Simulation summary

monoclinic InSe<sub>2</sub> (space group #12), (0 0 1) facet, Se-terminated, with In beneath, from the bulk band edges by r2SCAN+rVV10 -> IP 5.8 eV
zinc-blende GaAs (space group F-43m), O on As's site next to Se on As's site by r2SCAN -> metastable (2+/+) defect level above the top of the valence band 0.52 eV
tetragonal AlPd<sub>2</sub>Hf<sub>2</sub>Sb (space group #122), As replacing Sb, at the allowed chemical potentials that minimize its formation energy by r2SCAN with HSE06 band edges -> energy of defect formation with the Fermi level at the gap centre 1.14 eV
cubic AuMn<sub>3</sub>N (space group #221), (1 0 0) facet, MnAu-terminated, with Mn<sub>2</sub>N beneath by r2SCAN -> work function φ 4.2 eV
tetragonal Ga<sub>3</sub>Os (space group #136), electron self-trapping by r2SCAN (remark: no self-trapped carrier was found) -> self-trapping energy 0.00 eV
monoclinic Rh<sub>2</sub>Ba<sub>8</sub>N (space group #12) by r2SCAN+rVV10 -> layer-to-layer distance in the crystal 7.30 Å, shortest distance between atoms in adjacent layers 4.20 Å
orthorhombic In<sub>2</sub>BaSe<sub>4</sub> (space group #70), La replacing Ba, 8a position with (x, y, z) = (0.12, 0.12, 0.12) by HSE06 (remark: further charges may be stable) -> (+/0) defect level above the top of the valence band 2.63 eV, (+/0) defect level below the bottom of the conduction band 0.04 eV
orthorhombic IrNiO<sub>4</sub> (space group #65), (1 0 0) facet, O-terminated, with NiIrO<sub>2</sub> beneath by r2SCAN -> outward shift δz of outer O atoms with respect to mid-slab 0.04 Å
stannite CdCu<sub>2</sub>SiTe<sub>4</sub> (space group #121), In replacing Cd by r2SCAN+rVV10 with HSE06 band edges -> (+/0) defect level above the top of the valence band 1.14 eV, (+/0) defect level below the bottom of the conduction band 0.15 eV, (0/-) defect level above the top of the valence band 1.22 eV, (0/-) defect level below the bottom of the conduction band 0.07 eV
orthorhombic Zn<sub>2</sub>La (space group #74), (0 1 1) facet, La-terminated, with Zn beneath by r2SCAN -> work function φ 2.7 eV
rhombohedral IrGd<sub>6</sub>O<sub>12</sub> (space group #148), neutral Gd vacancy, at the Gd-rich extreme by r2SCAN -> formation energy without structural relaxation 14.48 eV, change in net magnetisation 6 μB
rhombohedral ZrY<sub>6</sub>O<sub>12</sub> (space group #148), (21-31) facet, terminated by 3 O, with O beneath, from the bulk band edges by r2SCAN -> electron affinity (EA) 5.5 eV
hexagonal Hg<sub>2</sub>Y (space group #191), (0001) facet, terminated by a half layer of Hg, with Y beneath by r2SCAN -> work function φ 3.9 eV
Mg5ZnO6 (space group C2/m), N on O's site, site 4i at 0.25 0 0.75 by HSE06 -> (+/0) defect level above the top of the valence band 0.89 eV, (+/0) defect level below the bottom of the conduction band 4.61 eV, (0/-) defect level above the top of the valence band 1.91 eV, (0/-) defect level below the bottom of the conduction band 3.59 eV
K2NiF4-type Ca2SiO4 (space group I4/mmm), (001) surface, ending in O over Ca by r2SCAN -> directionally averaged tensile surface stress 1.8 N/m
rhombohedral GaAg<sub>2</sub>PdY<sub>4</sub> (space group #166), (0001) facet, Ag-terminated, with Y beneath by r2SCAN -> work function φ 3.5 eV